First-principles data

| compound | case | functional | remark | In–Cl bond length [Å] | r(In_ads–Si_surf) [Å] | z − z(top heavy atom of the adsorbate-free surface) [Å] |
|---|---|---|---|---|---|---|
| bare NiSi(010), in the setting Pnma, whose b is the shortest axis | In atom (bonded to Cl, and to Si of the surface) of intact adsorbed InCl3, coverage 0.89 per nm² | r²SCAN+rVV10 | the thin slab distorts; the surface is metastable, as it has a lower form; partly dissociated, with a bond stretched by over 18%; at best metastable, as a reacted form is lower | 2.48 | 2.65 | 2.0 |